First-principles data

## amorphous InGaZnO4 with a low mass density of 5.24 g cm⁻³, In atom (with a share of the trapped electrons; neighbours O at 2.15, 2.26 and 2.30 Å; nearest metal In at 2.97 Å; 2.27 Å from the defect) at an O vacancy holding one H (charge -1; as H on metal; the missing O was bonded to 2 In and 2 Zn; nearest metals Zn at 2.1 Å, In at 2.2 Å, In at 2.3 Å, Zn at 2.3 Å and Ga at 3.4 Å)
r2SCAN results
remark: not checked against measurements; a learned potential made the glass; it may ionize in a larger cell; metals trap two of the electrons, and in HSE06 such forms are almost never as stable as charge +1; without the cell's charged background, about 0.2 eV higher per unit of positive charge; with the core hole its sign may differ
initial-state ΔBE(In 1s) vs. the In mean in the defect-free film: 0.40 eV
initial-state In 1s core-level binding energy shift relative to the same atom in the defect-free structure: -0.12 eV